Calculated properties

According to PBEsol, Y-doped zinc-blende ZnO (8.33% of cation sites) with 4.17% compensating cation vacancies (cell and ions relaxed to zero stress, single Zn42Y4O48 SQS cell) (remark: not checked against measurements) has a total energy relative to the wurtzite structure of 7.7 meV per formula unit.

At the PBE0-D3(BJ)//ωB97X-D3(BJ) level, the gas-phase dissociative ionization e⁻ + TiCl3(hfac) → TiCl2(hfac)⁺ + Cl + 2 e⁻ (hfac: hexafluoroacetylacetonato) (remark: not checked against measurements) shows a thermochemical onset at 0 K of 10.81 eV.

According to HSE06 ΔSCF on r²SCAN geometries, a Zn atom (neighbours O at 1.91, 1.99, 2.00 and 2.10 Å; nearest metal Zn at 2.84 Å) in amorphous InZnO_x (In/Zn = 1/2) (pristine structure from quench run 4) (remark: not checked against measurements; a learned potential made the glass) has a ΔBE(Zn 2p) relative to the Zn mean in the defect-free film of 0.06 eV.

At the r²SCAN on r²SCAN+rVV10 geometries level, an F atom (bonded to C, and to Zr of the surface) of intact adsorbed CHF3 on hydroxylated monoclinic ZrO2(-111) surface (4.5 bridging OH/nm²) (adsorption density 0.75 nm⁻²) shows a Q_Bader of F (ground state) of -0.69 e, a net Bader charge of the core-ionized fluorine atom, core-hole charge included of 0.04 e and a number of electrons gained by the adsorbate on core-hole formation from Bader analysis, which overestimates the charge transfer of 0.09.

At the r²SCAN+rVV10 level, the etch step *Ga + *SbH2 + HCl(g) → *Ga-Cl + SbH3(g) (HCl turning SbH2 into SbH3; once the site has reacted with 2 HCl) on GaSb(110) (clean surface) (in-plane cell area of 1.58 nm²) shows a dipole moment change Δμz per cell (z pointing out of the surface, after minus before the step, any volatile product removed) of -0.21 e Å.

At the PBEsol on rescaled r²SCAN geometries level, an isolated [100] nanowire with a diameter of 1.08 nm, made of cubic intermetallic ScAl (space group Pm-3m, No. 221) (Al8Sc8 per period, 16 atoms in total) (remark: not checked against measurements) shows an energy ΔE above the bulk crystalline phase (T = 0 K) of 0.720 eV/atom and an excess energy per unit nominal surface area at 0 K of 1.64 J/m².

At the ωB97M-V/SMD//B3LYP-D4 level, intermediate IM2 in the Si-O bond-breaking reaction of HF2⁻(aq) with the SiO2 model cluster Si(OSiH3)F2-OSiH3 (1 further explicit water, etchant at 1 mol/L, associative path; at this point: adduct) shows a Si-O Wiberg bond order (bond to the leaving group) of 0.53, a net atomic charge of the silicon centre from intrinsic atomic orbitals of 1.95 e and an IAO charge on the leaving O of -0.97 e.

According to r²SCAN with semicore states, an O atom (bonded to 2 Ga and 2 Zn at 1.88 to 2.24 Å) in amorphous Ga-Zn oxide (Ga:Zn = 2:1) (defect-free, quenched sample 6) (remark: such values missed their lab check; a learned potential made the glass) has a C_Q (e²qQ/h) of ¹⁷O of -2.82 MHz.

At the HSE06 level, the aluminum-titanium pair (Al_Hf–Ti_Hf) in orthorhombic hafnium oxide (space group Pca21, No. 29) (charge-state-specific ground-state geometry) (remark: the pair may not be bound; the supercell may bias an open shell's anisotropy; not checked against measurements) shows a hydrostatic strain-induced shift in formation energy for charge state q = -2 at ΔV/V = -1.5%, with EF at the valence band maximum of -16 meV, a hydrostatic strain-induced shift in formation energy for charge state q = -2 at ΔV/V = +1.5%, with EF at the valence band maximum of -3 meV, a formation enthalpy change of the defect in charge state -2 with +2% equibiaxial strain in the (001) plane, Fermi energy at the valence-band edge of -142 meV, a ΔEf (q = -2, EF = E_VBM) at -1% strain under uniaxial stress along [100] of 8 meV and a ΔEf (q = -2, EF = E_VBM) at +1% strain under uniaxial stress along [100] of -33 meV.

At the r²SCAN+rVV10 level, the reaction GaMe3 → GaMe2* + Me* (dissociative adsorption) on bare TiN film surface, (100) orientation (surface supercell of 1.16 nm²) (remark: its electronic state is in doubt; the saddle may be that of another motion) shows a Bader charge of the reacting Ga atom at the transition state of 1.24 e and a Bader charge of the reacting C atom at the transition state of -0.40 e.

According to optB86b-vdW on r²SCAN geometries, K on Cu's site in Cu (space group Fm-3m) (remark: not checked against measurements) has a heat of solution of K from bulk potassium of 3.76 eV.

According to r2SCAN, cleavage on the (100) plane of VAl3 (space group I4/mmm) (D022 structure, cut between atomic planes 1.87 Å apart, with V and Al outermost on both sides) (remark: not checked against measurements; r2SCAN probably overstates the clean faces' magnetism) has a relaxed W_sep (1×1 cell, total for the two surfaces) of 4.04 J/m², a sum of the unrelaxed surface energies of the two cleavage faces (γ1 + γ2) of 4.12 J/m², a σ_max of the rigid traction–separation curve of 29.0 GPa, an opening displacement at peak traction of 0.49 Å and an unrelaxed cleavage energy per broken bond of 0.49 eV.

According to rev-vdW-DF2, the band of the O-H stretch of hydrogen-bonded OH bonded to two Al (2 modes per cell) at the reacting site before the step O-H* + Ru(EtCp)2 → O-Ru(EtCp)* + EtCpH on hydroxylated α-Al2O3(0001), with 15.3 bridging OH per nm² (1.4 nm² cell) (remark: not checked against measurements) has an infrared band strength per cell for out-of-plane polarisation of 0.4 km/mol.

According to r2SCAN, the bound Br–vacancy pair, with the vacancy on the Al site, in tetragonal intermetallic Ru2Al3 (space group I4/mmm, No. 139) (energetically preferred Al site, Br adjacent to 5 Ru and 5 Al, includes forming the vacancy, bromine uptake from HBr giving off H2, removed atom going to pure aluminum) (remark: not checked against measurements) has a solution energy E_sol excluding zero-point energy of 4.06 eV and a ZPE-corrected solution energy of 4.07 eV.

According to RPBE, Co-for-Si substitution at the (114)[1-10] symmetric tilt grain boundary in MoSi2 with the C11b structure (solute coverage of one atom per 0.81 nm²) (remark: not checked against measurements) has an energy of the solute at its most stable segregation site minus that on a substitutional site in bulk MoSi2 of -2.81 eV.

According to ωB97M-V/SMD//B3LYP-D4 with 12 explicit outer waters and a learned potential's vibrations, the aqueous conversion of [Ti(C2H4NO2)(OH)(H2O)3]²⁺ (octahedral, singlet, ligand bound by 1 O on N and 1 carbonyl O, protonated at amide N) to [Ti(C2H4NO2)(OH)(H2O)4]²⁺ (pentagonal bipyramidal, singlet, ligand bound by 1 O on N and 1 carbonyl O, protonated at amide N) (balanced by liquid water; ligand, in any protonation state: acetohydroxamate) (remark: not checked against measurements; unsure by about 10 kJ/mol) has a standard Gibbs free energy change at 25 °C of 26.0 kJ/mol.